| crystal | system | functional | result |
|---|---|---|---|
| Ne + Nb system (two neutral atoms in free space) | lowest electronic state identified | scalar-relativistic r2SCAN | highest occupied orbital energy (1.8 Å apart) -3.21 eV; highest occupied orbital energy (2 Å apart) -3.29 eV; highest occupied orbital energy (2.2 Å apart) -3.37 eV; highest occupied orbital energy (2.4 Å apart) -3.45 eV; highest occupied orbital energy (2.6 Å apart) -3.51 eV |
| Tc + Rh system (two neutral atoms in free space) | lowest electronic state identified | scalar-relativistic r2SCAN | highest occupied orbital energy (0.7 Å apart) -4.53 eV; highest occupied orbital energy (0.8 Å apart) -4.08 eV; highest occupied orbital energy (0.9 Å apart) -4.30 eV; highest occupied orbital energy (1 Å apart) -4.28 eV; highest occupied orbital energy (1.1 Å apart) -3.63 eV; highest occupied orbital energy (1.2 Å apart) -3.69 eV |
| an isolated pair of neutral Ni and Pt atoms | lowest electronic state found | scalar-relativistic r2SCAN | highest occupied orbital energy (0.8 Å apart) -4.92 eV; highest occupied orbital energy (0.9 Å apart) -4.76 eV; highest occupied orbital energy (1 Å apart) -4.53 eV; highest occupied orbital energy (1.1 Å apart) -4.64 eV; highest occupied orbital energy (1.2 Å apart) -4.41 eV; highest occupied orbital energy (1.3 Å apart) -4.26 eV |
| Be + La system (two neutral atoms in free space) | lowest electronic state identified | scalar-relativistic r2SCAN | highest occupied orbital energy (1.5 Å apart) -3.17 eV; highest occupied orbital energy (1.6 Å apart) -3.09 eV; highest occupied orbital energy (1.8 Å apart) -3.50 eV; highest occupied orbital energy (2 Å apart) -3.30 eV; highest occupied orbital energy (2.2 Å apart) -3.25 eV; highest occupied orbital energy (2.4 Å apart) -3.23 eV |
| N + Cd system (two neutral atoms in free space) | lowest electronic state identified | scalar-relativistic r2SCAN | highest occupied orbital energy (1 Å apart) -5.79 eV; highest occupied orbital energy (1.1 Å apart) -5.91 eV; highest occupied orbital energy (1.2 Å apart) -5.94 eV; highest occupied orbital energy (1.3 Å apart) -5.85 eV; highest occupied orbital energy (1.4 Å apart) -5.67 eV; highest occupied orbital energy (1.5 Å apart) -5.45 eV |
| an isolated pair of neutral Al and Ar atoms | lowest electronic state found | scalar-relativistic r2SCAN | highest occupied orbital energy (0.4 Å apart) -4.62 eV; highest occupied orbital energy (0.45 Å apart) -5.64 eV; highest occupied orbital energy (0.5 Å apart) -4.70 eV; highest occupied orbital energy (0.6 Å apart) -4.81 eV; highest occupied orbital energy (0.7 Å apart) -3.93 eV; highest occupied orbital energy (0.8 Å apart) -2.74 eV |
| Li + Zn system (two neutral atoms in free space) | lowest electronic state identified | scalar-relativistic r2SCAN | highest occupied orbital energy (0.3 Å apart) -5.46 eV; highest occupied orbital energy (0.35 Å apart) -5.40 eV; highest occupied orbital energy (0.4 Å apart) -5.33 eV; highest occupied orbital energy (0.45 Å apart) -5.23 eV; highest occupied orbital energy (0.5 Å apart) -5.10 eV; highest occupied orbital energy (0.6 Å apart) -4.57 eV |
| S + Sn system (two neutral atoms in free space) | lowest electronic state identified | scalar-relativistic r2SCAN | highest occupied orbital energy (0.25 Å apart) -7.13 eV; highest occupied orbital energy (0.3 Å apart) -7.62 eV; highest occupied orbital energy (0.35 Å apart) -3.99 eV; highest occupied orbital energy (0.4 Å apart) -1.41 eV; highest occupied orbital energy (0.45 Å apart) -1.98 eV; highest occupied orbital energy (0.5 Å apart) -1.76 eV |
| Tc + Hg system (two neutral atoms in free space) | lowest electronic state identified | scalar-relativistic r2SCAN | highest occupied orbital energy (0.9 Å apart) -4.28 eV; highest occupied orbital energy (1 Å apart) -4.37 eV; highest occupied orbital energy (1.1 Å apart) -4.50 eV; highest occupied orbital energy (1.2 Å apart) -4.57 eV; highest occupied orbital energy (1.3 Å apart) -4.44 eV; highest occupied orbital energy (1.4 Å apart) -4.25 eV |
| an isolated pair of neutral Pd and Hg atoms | lowest electronic state found | scalar-relativistic r2SCAN | highest occupied orbital energy (0.9 Å apart) -6.26 eV; highest occupied orbital energy (1 Å apart) -5.89 eV; highest occupied orbital energy (1.1 Å apart) -4.91 eV; highest occupied orbital energy (1.2 Å apart) -5.00 eV; highest occupied orbital energy (1.3 Å apart) -4.51 eV; highest occupied orbital energy (1.4 Å apart) -4.34 eV |
| an isolated pair of neutral Se and Nb atoms | lowest electronic state found | scalar-relativistic r2SCAN | highest occupied orbital energy (1.3 Å apart) -3.36 eV; highest occupied orbital energy (1.4 Å apart) -3.97 eV; highest occupied orbital energy (1.5 Å apart) -4.03 eV; highest occupied orbital energy (1.6 Å apart) -3.89 eV; highest occupied orbital energy (1.8 Å apart) -3.93 eV; highest occupied orbital energy (2 Å apart) -4.18 eV |
| Cl + Br system (two neutral atoms in free space) | lowest electronic state identified | scalar-relativistic r2SCAN | highest occupied orbital energy (0.2 Å apart) -4.77 eV; highest occupied orbital energy (0.25 Å apart) -4.09 eV; highest occupied orbital energy (0.3 Å apart) -5.88 eV; highest occupied orbital energy (0.35 Å apart) -5.08 eV; highest occupied orbital energy (0.4 Å apart) -4.08 eV; highest occupied orbital energy (0.45 Å apart) -3.21 eV |
| N + Cs system (two neutral atoms in free space) | lowest electronic state identified | scalar-relativistic r2SCAN | highest occupied orbital energy (0.5 Å apart) -3.41 eV; highest occupied orbital energy (0.6 Å apart) -3.09 eV; highest occupied orbital energy (0.7 Å apart) -2.53 eV; highest occupied orbital energy (0.8 Å apart) -4.05 eV; highest occupied orbital energy (0.9 Å apart) -5.91 eV; highest occupied orbital energy (1 Å apart) -5.66 eV |
| an isolated pair of neutral B and Ti atoms | lowest electronic state found | scalar-relativistic r2SCAN | highest occupied orbital energy (0.8 Å apart) -1.46 eV; highest occupied orbital energy (0.9 Å apart) -1.80 eV; highest occupied orbital energy (1 Å apart) -3.32 eV; highest occupied orbital energy (1.1 Å apart) -3.82 eV; highest occupied orbital energy (1.2 Å apart) -4.14 eV; highest occupied orbital energy (1.3 Å apart) -4.07 eV |
| V + Pb system (two neutral atoms in free space) | lowest electronic state identified | scalar-relativistic r2SCAN | highest occupied orbital energy (0.7 Å apart) -3.59 eV; highest occupied orbital energy (0.8 Å apart) -3.72 eV; highest occupied orbital energy (0.9 Å apart) -3.92 eV; highest occupied orbital energy (1 Å apart) -3.93 eV; highest occupied orbital energy (1.1 Å apart) -4.51 eV; highest occupied orbital energy (1.2 Å apart) -4.20 eV |
| As + Tc system (two neutral atoms in free space) | lowest electronic state identified | scalar-relativistic r2SCAN | highest occupied orbital energy (0.7 Å apart) -4.08 eV; highest occupied orbital energy (0.8 Å apart) -4.03 eV; highest occupied orbital energy (0.9 Å apart) -3.97 eV; highest occupied orbital energy (1 Å apart) -3.94 eV; highest occupied orbital energy (1.1 Å apart) -3.73 eV; highest occupied orbital energy (1.2 Å apart) -3.62 eV |